Computed values

* NiCuAl2 (P4/mmm): DFT (PBEsol) density 5.962 g/cm³, mean distance to the nearest neighbour 2.498 Å, lattice constant a 2.882 Å, lattice constant c 5.908 Å, mean distance from the Ni site to its 14 nearest neighbours 2.661 Å
* SnCl2F (I4/mmm): HSE06 hybrid DFT density 2.892 g/cm³, mean distance to the nearest neighbour 2.258 Å, lattice constant a 7.438 Å, lattice constant c 8.660 Å, mean distance from the Sn site to its 2 nearest neighbours 2.165 Å
* hexagonal BeSe2 (P6_3/mmc), under 2 GPa: DFT (PBEsol) density 5.092 g/cm³, mean distance to the nearest neighbour 2.400 Å, shortest distance from Be to another atom 2.400 Å
* Zn3Sb2 (P-3m1): r2SCAN meta-GGA density 6.595 g/cm³, mean distance to the nearest neighbour 2.763 Å, lattice constant a 4.214 Å, lattice constant c 7.197 Å, shortest distance from Zn to another atom 2.725 Å [observed: Zn3Sb2 (orthorhombic): density 6.33 g/cm³]
* Fe3Ge (Pm-3m), +2% biaxial strain in the (001) plane: r2SCAN meta-GGA density 8.009 g/cm³, mean distance to the nearest neighbour 2.582 Å, shortest distance from Ge to its first shell of neighbours 2.582 Å, longest distance from Ge to its first shell of neighbours 2.643 Å, strain normal to the (001) plane -2.785 %
* cubic VFeCoGa (F-43m), uniaxial [001] strain of +1.6%: DFT (PBEsol) density 8.592 g/cm³, mean distance to the nearest neighbour 2.454 Å, shortest distance from V to its first shell of neighbours 2.454 Å, longest distance from V to its first shell of neighbours 2.454 Å, mean transverse strain -0.711 %
* tetragonal AuSnSb (P4/nmm): r2SCAN meta-GGA density 9.340 g/cm³, mean distance to the nearest neighbour 2.925 Å
* Mo7Co (R-3m): r2SCAN meta-GGA (remark: not the ground state) density 9.995 g/cm³, mean distance to the nearest neighbour 2.672 Å, lattice constant a 4.415 Å, lattice constant c 21.57 Å, mean distance from the Mo site to its 8 nearest neighbours 2.701 Å
* L12 FePd3, uniaxial [110] strain of -2.4%: DFT (PBEsol) density 11.18 g/cm³, mean distance to the nearest neighbour 2.644 Å, shortest distance from Pd to its first shell of neighbours 2.644 Å, longest distance from Pd to its first shell of neighbours 2.713 Å, mean transverse strain 0.738 %
* orthorhombic Zn2PtSn (Cmc2_1): r2SCAN meta-GGA density 10.26 g/cm³, mean distance to the nearest neighbour 2.614 Å, lattice constant a 3.912 Å, lattice constant b 8.874 Å, lattice constant c 8.292 Å, mean distance from the Zn site to its first shell of neighbours 3.014 Å
* monoclinic Y3GaSe2 (C2/c): r2SCAN meta-GGA density 5.535 g/cm³, mean distance to the nearest neighbour 2.892 Å, lattice constant a 7.203 Å, lattice constant b 12.36 Å, lattice constant c 7.079 Å, β of the conventional cell 109.7 °
* Sr5Ge3O8 (I4mm): r2SCAN meta-GGA density 5.416 g/cm³, mean distance to the nearest neighbour 2.126 Å, lattice constant a 8.218 Å, lattice constant c 7.119 Å, mean distance from the Sr site to its 4 nearest neighbours 2.504 Å
* tetragonal RuSi2 (P4/mmm): DFT (PBEsol) density 6.144 g/cm³, mean distance to the nearest neighbour 2.373 Å, lattice constant a 2.848 Å, lattice constant c 5.238 Å, mean distance from the Ru site to its 8 nearest neighbours 2.489 Å
* tetragonal Nb5Mn3 (P4/mmm): DFT (PBEsol) density 8.799 g/cm³, mean distance to the nearest neighbour 2.633 Å, lattice constant a 3.066 Å, lattice constant c 12.63 Å, mean distance from the Nb site to its first shell of neighbours 2.806 Å
* Pd3Ag2Bi (Cmmm): r2SCAN meta-GGA density 11.86 g/cm³, mean distance to the nearest neighbour 2.818 Å, lattice constant a 4.247 Å, lattice constant b 12.59 Å, lattice constant c 3.897 Å, mean distance from the Bi site to its 12 nearest neighbours 2.934 Å
* trigonal MgLaNi2Bi2 (P-3m1): r2SCAN meta-GGA density 8.970 g/cm³, mean distance to the nearest neighbour 2.784 Å, lattice constant a 4.475 Å, lattice constant c 7.458 Å, mean distance from the Bi site to its 10 nearest neighbours 2.988 Å
* hexagonal CaBi2ZrO6 (P-6m2): HSE06 hybrid DFT density 6.841 g/cm³, mean distance to the nearest neighbour 2.158 Å, lattice constant a 3.780 Å, lattice constant c 12.66 Å, mean distance from the Zr site to its 5 nearest neighbours 2.099 Å
* La4ZnAg2Ga (R-3m), R-3m order with 50% unlike pairs: r2SCAN meta-GGA density 6.913 g/cm³, mean distance to the nearest neighbour 3.251 Å, lattice constant a 5.352 Å, lattice constant c 52.66 Å
* triclinic Cs2H2SSe (P-1), under 1.5 GPa: r2SCAN meta-GGA density 3.977 g/cm³, mean distance to the nearest neighbour 1.950 Å, shortest distance from S to its first shell of neighbours 1.338 Å, longest distance from S to its first shell of neighbours 1.338 Å, change in volume -19.56 %
* trigonal GaIn3N3As (P3m1): r2SCAN meta-GGA density 6.433 g/cm³, mean distance to the nearest neighbour 2.150 Å, lattice constant a 3.605 Å, lattice constant c 12.18 Å, mean distance from the In site to its first shell of neighbours 2.179 Å
* rhombohedral MgNiSn2O6 (R3), opposite spins on successive (0001) layers: r2SCAN meta-GGA density 6.180 g/cm³, mean distance to the nearest neighbour 2.037 Å
* orthorhombic NaAgO2 (Cmcm): r2SCAN meta-GGA density 4.743 g/cm³, mean distance to the nearest neighbour 2.084 Å, lattice constant a 3.490 Å, lattice constant b 11.31 Å, lattice constant c 5.779 Å, mean distance from the Na site to its 6 nearest neighbours 2.438 Å
* tetragonal Ag3NbO4 (I-42m): r2SCAN meta-GGA density 6.113 g/cm³, mean distance to the nearest neighbour 2.036 Å, lattice constant a 5.087 Å, lattice constant c 10.09 Å, mean distance from the Ag site to its 4 nearest neighbours 2.331 Å
* tetragonal ordered Sr2.5Ca0.5Li2 (P4/mmm): r2SCAN meta-GGA density 2.049 g/cm³, mean distance to the nearest neighbour 3.717 Å, lattice constant a 4.287 Å, lattice constant c 22.31 Å, mean distance from the Li site to its 8 nearest neighbours 3.692 Å
* cubic ZrRuCoAl (F-43m): DFT (PBEsol) density 8.076 g/cm³, mean distance to the nearest neighbour 2.648 Å, lattice constant a 6.116 Å, mean distance from the Co site to its 8 nearest neighbours 2.648 Å
* monoclinic LaAu2BiS4 (P2/m): r2SCAN meta-GGA density 7.750 g/cm³, mean distance to the nearest neighbour 2.678 Å, lattice constant a 7.076 Å, lattice constant b 4.043 Å, lattice constant c 7.321 Å, β of the conventional cell 117.1 °
* hexagonal PtZn2Si (P6_3/mmc): r2SCAN meta-GGA density 9.752 g/cm³, mean distance to the nearest neighbour 2.518 Å, lattice constant a 4.166 Å, lattice constant c 8.020 Å, mean distance from the Si site to its 3 nearest neighbours 2.405 Å
* Hf3ZrO8 (P-4m2): r2SCAN meta-GGA density 9.472 g/cm³, mean distance to the nearest neighbour 2.058 Å, lattice constant a 3.571 Å, lattice constant c 10.37 Å, mean distance from the Zr site to its 4 nearest neighbours 2.067 Å
* cubic K2SnCl6 (Fm-3m): DFT (PBEsol) density 2.788 g/cm³, mean distance to the nearest neighbour 2.675 Å, lattice constant a 9.919 Å, mean distance from the K site to its 12 nearest neighbours 3.507 Å [observed: density 2.71 g/cm³ (cubic), a = 9.98 Å (K2PtCl6 type)]
* tetragonal TaAg (P4/mmm): r2SCAN meta-GGA density 13.84 g/cm³, mean distance to the nearest neighbour 2.826 Å, lattice constant a 2.826 Å, lattice constant c 4.339 Å, mean distance from the Ag site to its 14 nearest neighbours 3.064 Å
* orthorhombic MoTeSe (Pmn2_1): r2SCAN meta-GGA density 7.757 g/cm³, mean distance to the nearest neighbour 2.578 Å, lattice constant a 3.413 Å, lattice constant b 5.772 Å, lattice constant c 6.575 Å, mean distance from the Mo site to its 6 nearest neighbours 2.620 Å
* trigonal BaMoPO6 (P-31c): r2SCAN meta-GGA density 4.862 g/cm³, mean distance to the nearest neighbour 1.855 Å, lattice constant a 5.011 Å, lattice constant c 11.32 Å, mean distance from the P site to its 6 nearest neighbours 1.719 Å